{"compound": "Mn2GeS4", "space_group": "Pnma", "method": "r2SCAN+rVV10", "maximum atomic magnetic moment μ_max [μ_B]": 4.32, "magnetization [T]": 0.00, "E(lowest non-FM order) − E(FM) [meV per magnetic atom]": -72, "expt.": "ordered moment = 4.7 μB (orthorhombic, for Mn, 4.2 K)"}
{"compound": "ZnCo4Fe3O8", "space_group": "R-3m", "method": "r2SCAN meta-GGA", "cell volume per atom [Å3/atom]": 9.6}
{"compound": "Co2O5P", "space_group": "#15", "method": "r2SCAN+U", "maximum atomic magnetic moment μ_max [μ_B]": 2.93, "magnetization [T]": 0.00, "E(lowest non-FM order) − E(FM) [meV per magnetic atom]": -121}
{"compound": "Cl6CuNiRb2", "space_group": "#139", "method": "r2SCAN+rVV10", "magnetic moment [Bohr magnetons per atom]": 0.00}